Q: What does r2SCAN give for triclinic Ge1 O4 Si1 [P1] (external pressure of 2 GPa)?
A: The average electron effective mass is 0.57 m0.

Q: What does SevenNet-0 (machine-learned potential) give for monoclinic Hf2 S7 Se1 Sn2 [Cm]?
A: The enthalpy of formation is -1.0 eV per atom.